NbN in P$\bar{3}$m1, no. 164, carbon-for-nitrogen substitution (C$_\text{N}$), 1-in-18 replacement; DFT (PBEsol); density of states within about 0.4 eV of the Fermi level 0.318 states/eV per atom
CoNiSi(100) slab in Pnma, no. 62, film thickness 9.8 Å; DFT (PBEsol); density of states within about 0.2 eV of the Fermi level 0.928 states/eV per atom